Calculated properties

| compound | space group | functional | largest site-resolved magnetic moment [μ_B] | magnetization [T] | abs(P(EF)) [%] |
|---|---|---|---|---|---|
| Cr2Sn | P4/nmm | r2SCAN+rVV10 | 3.02 | 0.00 | 0.00 |